formula, system, method, remark, result
gas-phase reaction WF6(NH3) → WF6 + NH3, -, a collision-limit estimate on ωB97M(2)//PBE0-D3(BJ), not checked against measurements; at the collision or kT/h limit, upper-limit estimate of log10(k_∞ / s⁻¹) at T = 300 °C 13.1
gas-phase reaction Os(PF3)3 → Os(PF3)2 + PF3, -, a collision-limit estimate on CCSD(T)//PBE0-D3(BJ), not checked against measurements; a ground state's spin is unsure, upper-limit estimate of log10(k_∞ / s⁻¹) at T = 200 °C -2.0; upper-limit estimate of log10(k_∞ / s⁻¹) at T = 300 °C 1.6; upper-limit estimate of log10(k_∞ / s⁻¹) at T = 400 °C 4.1
gas-phase reaction SiH2(NEt2)2 → SiH(NEt2)2 + H, -, a collision-limit estimate on CCSD(T)//PBE0-D3(BJ), not checked against measurements, upper-limit estimate of log10(k_∞ / s⁻¹) at T = 200 °C -26.1; upper-limit estimate of log10(k_∞ / s⁻¹) at T = 300 °C -18.6; upper-limit estimate of log10(k_∞ / s⁻¹) at T = 400 °C -13.3
gas-phase reaction Zr(NMe2)3(SMe) → Zr(NMe2)3 + SMe, -, a collision-limit estimate on ωB97M-V//PBE0-D3(BJ), not checked against measurements, upper-limit estimate of log10(k_∞ / s⁻¹) at T = 200 °C -22.8; upper-limit estimate of log10(k_∞ / s⁻¹) at T = 300 °C -15.6; upper-limit estimate of log10(k_∞ / s⁻¹) at T = 400 °C -10.5
gas-phase reaction MnH(CO)5 → MnH(CO)4 + CO, -, a collision-limit estimate on ωB97M-V//PBE0-D3(BJ), not checked against measurements, upper-limit estimate of log10(k_∞ / s⁻¹) at T = 200 °C 0.3; upper-limit estimate of log10(k_∞ / s⁻¹) at T = 300 °C 3.5; upper-limit estimate of log10(k_∞ / s⁻¹) at T = 400 °C 5.8
gas-phase reaction [Sn(OH)4]2 → 2 Sn(OH)4, -, a collision-limit estimate on CCSD(T)//PBE0-D3(BJ), not checked against measurements, upper-limit estimate of log10(k_∞ / s⁻¹) at T = 200 °C 6.7; upper-limit estimate of log10(k_∞ / s⁻¹) at T = 300 °C 9.1; upper-limit estimate of log10(k_∞ / s⁻¹) at T = 400 °C 10.8
gas-phase reaction CrO2(OtBu)2 → CrO2(OtBu) + OtBu, -, a collision-limit estimate on ωB97M(2)//PBE0-D3(BJ), not checked against measurements, upper-limit estimate of log10(k_∞ / s⁻¹) at T = 200 °C -18.5; upper-limit estimate of log10(k_∞ / s⁻¹) at T = 300 °C -11.5; upper-limit estimate of log10(k_∞ / s⁻¹) at T = 400 °C -6.6
gas-phase reaction AsH2(OEt) → AsH2 + OEt, -, a collision-limit estimate on r2SCAN-D4//PBE0-D3(BJ), not checked against measurements, upper-limit estimate of log10(k_∞ / s⁻¹) at T = 200 °C -8.9; upper-limit estimate of log10(k_∞ / s⁻¹) at T = 300 °C -4.0; upper-limit estimate of log10(k_∞ / s⁻¹) at T = 400 °C -0.6
gas-phase reaction Zn(NMe2)(OiPr) → Zn(OiPr) + NMe2, -, a collision-limit estimate on ωB97M(2)//PBE0-D3(BJ), not checked against measurements, upper-limit estimate of log10(k_∞ / s⁻¹) at T = 200 °C -13.0; upper-limit estimate of log10(k_∞ / s⁻¹) at T = 300 °C -7.4; upper-limit estimate of log10(k_∞ / s⁻¹) at T = 400 °C -3.5
gas-phase reaction InCl3(CO) → InCl3 + CO, -, a collision-limit estimate on r2SCAN-D4//PBE0-D3(BJ), not checked against measurements, upper-limit estimate of log10(k_∞ / s⁻¹) at T = 200 °C 12.6
gas-phase reaction RhCp(CO)(CNMe) → RhCp(CNMe) + CO, CNMe: methyl isocyanide, a collision-limit estimate on ωB97M-V//PBE0-D3(BJ), not checked against measurements; a ground state's spin is unsure, upper-limit estimate of log10(k_∞ / s⁻¹) at T = 200 °C -5.8; upper-limit estimate of log10(k_∞ / s⁻¹) at T = 300 °C -1.6; upper-limit estimate of log10(k_∞ / s⁻¹) at T = 400 °C 1.4
the gas-phase reaction GeMe3Et → GeMe3 + Et, -, a collision-limit estimate on ωB97M-V//PBE0-D3(BJ), not checked against measurements, upper-limit estimate of log10(k_∞ / s⁻¹) at T = 200 °C -15.6; upper-limit estimate of log10(k_∞ / s⁻¹) at T = 300 °C -9.4; upper-limit estimate of log10(k_∞ / s⁻¹) at T = 400 °C -5.1